Computed values

Q: What does TASK on r2SCAN geometries give for heavily doped Si (Fd-3m) with Te substituting for 1.85% of the host atoms (9.2×10²⁰ cm⁻³) (periodic array of neutral dopants, at the undoped r2SCAN lattice, no spin-orbit coupling) (remark: not checked against measurements)?
A: The Fermi level relative to the conduction band minimum is 0.368 eV.

Task: estimate the HSE06 on r2SCAN geometries result for GaN (space group P63mc) doped with 2.7×10²¹ cm⁻³ Si (6.25% of the Ga sublattice) (periodic array of neutral dopants, at the undoped r2SCAN lattice, no spin-orbit coupling) (remark: not checked against measurements).
Answer: Fermi level position above the CBM (pristine host, same electron density, compensating jellium) 1.992 eV

Q: What does DFT-r2SCAN give for ZnO (space group P63mc) doped with 2.6×10²¹ cm⁻³ Sb (6.25% of the Zn sublattice) (periodic array of neutral dopants, at the undoped r2SCAN lattice, site symmetry 1, no spin-orbit coupling) (remark: not checked against measurements; another form is close in energy, and other methods may prefer it; the Fermi level is uncertain)?
A: The Fermi level relative to the conduction band minimum is 1.147 eV.

Q: What does LAK on r2SCAN geometries give for ZnO (P63mc) with Sb on 2.08% of the Zn sites (8.8×10²⁰ cm⁻³) (periodic array of neutral dopants, at the undoped r2SCAN lattice, site symmetry 3m, no spin-orbit coupling) (remark: not checked against measurements; another form is close in energy, and other methods may prefer it)?
A: The Fermi level position above the CBM (pristine host, same electron density, compensating jellium) is 1.026 eV.

Q: What does DFT-r2SCAN give for InAs (space group F-43m) doped with 5.6×10²⁰ cm⁻³ S occupying 3.12% of the As sublattice (periodic array of neutral dopants, at the undoped r2SCAN+rVV10 lattice, no spin-orbit coupling) (remark: not checked against measurements; the sampled k-points may miss some valleys)?
A: The Fermi level position above the CBM (pristine host, same electron density, compensating jellium) is 1.312 eV.

Task: estimate the DFT-r2SCAN result for 4H-SiC (P63mc) with Sb on 1.56% of the Si sites (7.6×10²⁰ cm⁻³) (periodic array of neutral dopants, site beside 4 C (hexagonal), at the undoped r2SCAN lattice, site symmetry 3m, no spin-orbit coupling) (remark: not checked against measurements; another form is close in energy, and other methods may prefer it).
Answer: Fermi level relative to the conduction band minimum in the rigid-band model of the undoped host with the same number of electrons 0.290 eV and DOS at the Fermi level in the rigid-band approximation (undoped host, same electron density) 5.7e+21 per eV per cm³

Task: estimate the LAK on r2SCAN geometries result for SiGe (F-43m) with Sb on 3.7% of the Ge sites (8.7×10²⁰ cm⁻³) (ordered alloy, periodic array of neutral dopants, at the undoped r2SCAN lattice, no spin-orbit coupling) (remark: not checked against measurements).
Answer: Fermi level relative to the conduction band minimum in the rigid-band model of the undoped host with the same number of electrons 0.252 eV and DOS at the Fermi level in the rigid-band approximation (undoped host, same electron density) 5.5e+21 per eV per cm³

Task: estimate the DFT-r2SCAN result for Si3Ge (P-4m2) at a substitutional As doping level of 1.5×10²¹/cm³ (12.5% of Ge positions) (ordered alloy, periodic array of neutral dopants, at the undoped r2SCAN lattice, no spin-orbit coupling) (remark: not checked against measurements; the sampled k-points may miss some valleys).
Answer: Fermi level relative to the conduction band minimum 0.601 eV

Task: estimate the TASK on r2SCAN geometries result for Si (Fd-3m) with Bi on 0.463% of the Si sites (2.3×10²⁰ cm⁻³) (periodic array of neutral dopants, at the undoped r2SCAN lattice, no spin-orbit coupling) (remark: not checked against measurements).
Answer: Fermi level relative to the conduction band minimum in the rigid-band model of the undoped host with the same number of electrons 0.123 eV and DOS at the Fermi level in the rigid-band approximation (undoped host, same electron density) 3e+21 per eV per cm³

Q: What does LAK on r2SCAN geometries give for Si3Ge (P-4m2) at a substitutional Sb doping level of 1.5×10²¹/cm³ (12.5% of Ge positions) (ordered alloy, periodic array of neutral dopants, at the undoped r2SCAN lattice, no spin-orbit coupling) (remark: not checked against measurements)?
A: The Fermi level relative to the conduction band minimum in the rigid-band model of the undoped host with the same number of electrons is 0.499 eV and the DOS at the Fermi level in the rigid-band approximation (undoped host, same electron density) is 7.3e+21 per eV per cm³.

Task: estimate the HSE06 on r2SCAN geometries result for 4H-SiC (space group P6₃mc) with 1.56% of the C atoms replaced by N (7.6×10²⁰ cm⁻³) (periodic array of neutral dopants, site beside 4 Si (quasi-cubic), at the undoped r2SCAN lattice, site symmetry 3m, no spin-orbit coupling) (remark: not checked against measurements; another form is close in energy, and other methods may prefer it).
Answer: Fermi level relative to the conduction band minimum in the rigid-band model of the undoped host with the same number of electrons 0.288 eV and DOS at the Fermi level in the rigid-band approximation (undoped host, same electron density) 5.6e+21 per eV per cm³

Task: estimate the HSE06 on r2SCAN geometries result for InGaZnO4 in the R3m structure with 11.1% W occupancy of the Zn positions (dopant density 1.4×10²¹ cm⁻³) (crystal with Ga and Zn in separate layers, periodic array of neutral dopants, at the undoped r2SCAN lattice, site symmetry m, no spin-orbit coupling) (remark: not checked against measurements).
Answer: Fermi level relative to the conduction band minimum 1.943 eV

Q: What does DFT-r2SCAN give for SnO2 (P42/mnm) doped on the O site at an atomic ratio F/(F + O) = 1.56% (8.6×10²⁰ cm⁻³) (periodic array of neutral dopants, at the undoped r2SCAN lattice, no spin-orbit coupling) (remark: not checked against measurements)?
A: The Fermi level relative to the conduction band minimum in the rigid-band model of the undoped host with the same number of electrons is 1.115 eV and the DOS at the Fermi level in the rigid-band approximation (undoped host, same electron density) is 1.5e+21 per eV per cm³.

Q: What does DFT-r2SCAN give for GaN (space group P63mc) doped with 2.7×10²¹ cm⁻³ Ge (6.25% of the Ga sublattice) (periodic array of neutral dopants, at the undoped r2SCAN lattice, no spin-orbit coupling) (remark: not checked against measurements; the Fermi level is uncertain)?
A: The Fermi level relative to the conduction band minimum is 1.873 eV.

Task: estimate the DFT-r2SCAN result for As-substituted Ge (Fd-3m, dopant site fraction 3.12%, dopant density 1.4×10²¹ cm⁻³) (periodic array of neutral dopants, at the undoped r2SCAN lattice, no spin-orbit coupling, conduction band edge taken at L) (remark: not checked against measurements).
Answer: Fermi level relative to the conduction band minimum in the rigid-band model of the undoped host with the same number of electrons 0.530 eV and DOS at the Fermi level in the rigid-band approximation (undoped host, same electron density) 7.2e+21 per eV per cm³

Q: What does DFT-r2SCAN give for heavily doped Si (Fd-3m) with Sb substituting for 1.85% of the host atoms (9.2×10²⁰ cm⁻³) (periodic array of neutral dopants, at the undoped r2SCAN lattice, no spin-orbit coupling) (remark: not checked against measurements)?
A: The Fermi level position above the CBM (pristine host, same electron density, compensating jellium) is 0.260 eV.

Task: estimate the TASK on r2SCAN geometries result for InGaZnO4 in the R3m structure with 11.1% Ge occupancy of the Ga positions (dopant density 1.4×10²¹ cm⁻³) (crystal with Ga and Zn in separate layers, periodic array of neutral dopants, at the undoped r2SCAN lattice, no spin-orbit coupling) (remark: not checked against measurements).
Answer: Fermi level relative to the conduction band minimum 1.252 eV

Q: What does LAK on r2SCAN geometries give for GaN (P63mc) with O on 6.25% of the N sites (2.7×10²¹ cm⁻³) (periodic array of neutral dopants, at the undoped r2SCAN lattice, no spin-orbit coupling) (remark: not checked against measurements)?
A: The Fermi level relative to the conduction band minimum in the rigid-band model of the undoped host with the same number of electrons is 1.853 eV and the DOS at the Fermi level in the rigid-band approximation (undoped host, same electron density) is 3.6e+21 per eV per cm³.

Task: estimate the DFT-r2SCAN result for F-43m GaAs with [Sn_Ga] = 1.4×10²¹ cm⁻³ (6.25% of Ga sites) (periodic array of neutral dopants, at the undoped r2SCAN lattice, no spin-orbit coupling) (remark: not checked against measurements; the Fermi level is uncertain; the sampled k-points may miss some valleys).
Answer: Fermi level relative to the conduction band minimum 0.828 eV

Task: estimate the LAK on r2SCAN geometries result for F-43m SiGe with [Sb_Ge] = 1.5×10²¹ cm⁻³ (6.25% of Ge sites) (ordered alloy, periodic array of neutral dopants, at the undoped r2SCAN lattice, no spin-orbit coupling) (remark: not checked against measurements; the sampled k-points may miss some valleys).
Answer: Fermi level relative to the conduction band minimum 0.345 eV

Task: estimate the LAK on r2SCAN geometries result for Si3Ge (P-4m2) at a substitutional Bi doping level of 1.5×10²¹/cm³ (4.17% of Si positions) (ordered alloy, periodic array of neutral dopants, site beside 2 Si and 2 Ge, at the undoped r2SCAN lattice, site symmetry mm2, no spin-orbit coupling) (remark: not checked against measurements; another form is close in energy, and other methods may prefer it).
Answer: Fermi level relative to the conduction band minimum in the rigid-band model of the undoped host with the same number of electrons 0.499 eV and DOS at the Fermi level in the rigid-band approximation (undoped host, same electron density) 7.3e+21 per eV per cm³

Task: estimate the DFT-r2SCAN result for β-Ga2O3 (C2/m) with Si on 2.5% of the Ga sites (9.5×10²⁰ cm⁻³) (periodic array of neutral dopants, site beside 4 O, at the undoped r2SCAN lattice, no spin-orbit coupling) (remark: not checked against measurements).
Answer: Fermi level position above the CBM (pristine host, same electron density, compensating jellium) 1.046 eV

Q: What does TASK on r2SCAN geometries give for Ga-site-doped InGaZnO4 (R3m, Sn/(Sn + Ga) = 6.25 at.%, N_Sn = 7.7×10²⁰ cm⁻³) (crystal with Ga and Zn in separate layers, periodic array of neutral dopants, at the undoped r2SCAN lattice, no spin-orbit coupling) (remark: not checked against measurements)?
A: The Fermi level relative to the conduction band minimum is 0.878 eV.

Q: What does LAK on r2SCAN geometries give for SiGe (space group F-43m) doped with 7.3×10²⁰ cm⁻³ Sb occupying 3.12% of the Si sublattice (ordered alloy, periodic array of neutral dopants, at the undoped r2SCAN lattice, no spin-orbit coupling) (remark: not checked against measurements)?
A: The Fermi level relative to the conduction band minimum is 0.219 eV.